{"compound": "CdPdF4", "space_group": "I4/mcm", "system": "temperature: 300", "method": "Boltzmann equation in r²SCAN", "κl,avg at T = 300 K (r²SCAN) [W m-1 K-1]": 4.6}
{"compound": "CGeV2", "space_group": "P63/mmc, hexagonal", "method": "r2SCAN", "r2SCAN resistivity of a square wire of width 8 nm at 300 K [μΩ-cm]": 43.0}
{"compound": "H6MgTa4", "space_group": "R-3m, rhombohedral", "method": "r2SCAN", "calculated E_gap [eV]": 0.0}
{"compound": "ZrP", "space_group": "Fm-3m", "method": "PBE", "net spin moment [μB/atom]": 0.0}
{"compound": "F6LiNa2V", "space_group": "C2/m, monoclinic", "method": "r²SCAN+U", "mean atomic volume [Å^3/atom]": 11}
{"compound": "Bi2Po3", "space_group": "P-3m1, trigonal", "method": "r²SCAN+D4", "formation energy per atom [eV atom⁻¹]": -0.2}
{"compound": "CClLu", "space_group": "C2/m, monoclinic", "method": "r²SCAN+rVV10", "minimum ħω_p over polarizations [eV]": 0.41, "planar-surface αs [%]": 51, "plasmonic quality factor −ε1/ε2 at 633 nm": 0.00, "R at 633 nm [%]": 39}
{"compound": "kesterite Ag2GeS4Zn", "space_group": "I-4, tetragonal", "method": "r²SCAN, of the electrons alone, at long wavelengths", "optical index n": 2.545, "birefringence": 0.054}
{"compound": "PS6SbSn2", "space_group": "Cmc21, orthorhombic", "method": "r²SCAN+rVV10", "crystal density [g/cm3]": 3.89, "E_compound − E_competing phases [meV/atom]": 95, "energy of cohesion [eV atom⁻¹]": 3.50}
{"compound": "AgLuSe2", "space_group": "R-3m, rhombohedral", "method": "HSE06", "calculated E_gap [eV]": 2.6}
{"compound": "CuLi2NiP2", "space_group": "P-4m2, tetragonal", "method": "PBEsol", "lowest optical phonon frequency at Γ [cm⁻¹]": 135, "maximum zone-center phonon frequency without the nonanalytic correction [cm⁻¹]": 526, "root-mean-square vibrational frequency [cm⁻¹]": 318}
{"compound": "O6Ra2SnTi", "space_group": "P63mc, hexagonal", "method": "r2SCAN", "net spin moment [μB/atom]": 0.0}
{"compound": "BaMo3S3", "space_group": "P63/m, hexagonal", "method": "HSE06", "calculated E_gap [eV]": 0.0}
{"compound": "AlInPt", "space_group": "Cmce, orthorhombic", "method": "r2SCAN", "mean atomic volume [Å^3/atom]": 19}
{"compound": "BK3N2", "space_group": "Pnnm, orthorhombic", "method": "r²SCAN+rVV10", "calculated minimum direct energy gap [eV]": 2.39}
{"compound": "La6O12W", "space_group": "R-3, rhombohedral", "system": "temperature: 300", "method": "Boltzmann equation in PET-MAD, on a structure that the potential relaxed and DFT didn't", "off-diagonal fraction κOD/κL at 300 K (phonon Boltzmann transport, MLFF) [%]": 16, "4-phonon scattering normalised by total scattering for heat-transporting modes at 300 K (phonon Boltzmann equation, MLFF) [%]": 4, "Λ50 at 300 K (phonon BTE, MLIP) [nm]": 26.1}
{"compound": "CoO2Pt delafossite", "method": "r2SCAN", "phonon-limited resistivity at 300 K along the most conductive direction (r2SCAN) [μΩ-cm]": 2.53, "resistivity ratio of the least conductive to the most conductive direction at the r2SCAN level": 1427.48, "phonon-limited resistivity at 77 K from the Ziman formula (r2SCAN) [μΩ-cm]": 0.65, "temperature coefficient of resistivity (TCR) due to electron-phonon scattering at 300 K, calculated with r2SCAN [% per K]": 0.36, "electron momentum relaxation time at 300 K (Drude model) [fs]": 55.8, "unscreened plasma frequency ωp from the r²SCAN functional [eV]": 4.81}
{"compound": "As6Ca2Y7", "space_group": "P-3m1, trigonal", "method": "r2SCAN", "formation energy per atom [eV atom⁻¹]": -1.4}
{"compound": "Cs9Mo6O40Re5", "space_group": "P1, triclinic", "system": "spin-restricted", "method": "r2SCAN", "mean atomic volume [Å^3/atom]": 21}
{"compound": "Re2Y", "space_group": "Fd-3m, cubic", "method": "r2SCAN", "mean atomic volume [Å^3/atom]": 19}
{"compound": "Ag2Li3Sr", "space_group": "P6/mmm, hexagonal", "method": "r2SCAN", "calculated E_gap [eV]": 0.0}
{"compound": "O8Re2Sr", "space_group": "P21/c, monoclinic", "method": "r2SCAN", "remark": "without LO-TO splitting", "ω_max(Γ) [cm⁻¹]": 1029}
{"compound": "CuPS3Zn4", "space_group": "P3m1, trigonal", "method": "r2SCAN", "minimum eigenvalue of the hole effective-mass tensor [m₀]": 0.18, "m*_DOS,h [m₀]": 1.12, "vertical energy spacing from the valence band edge to the next band below [eV]": 0.00, "minimum energy spacing between the highest and second-highest valence bands near the band edge [eV]": 0.00, "magnitude of the exchange splitting of the valence band edge [eV]": 0.00}
{"compound": "CdK2O2", "space_group": "Pbcn, orthorhombic", "method": "HSE06", "calculated E_gap [eV]": 2.7}